Calculated properties

Ta2Ru4SnGe [P4/mmm], (112) surface, slab: large / RPBE / RPBE ΔE$_{ads}$(*C): 2.21 eV / RPBE ΔE$_{ads}$(*O): -0.79 eV / ΔE_C* − ΔE_O* (RPBE): 3.00 eV
Ti2CN [R-3m] / PBEsol / ρ: 5.27 g/cm³ / decomposition energy (negative if stable): 7 meV/atom / DOS at the Fermi level: 0.33 per eV per atom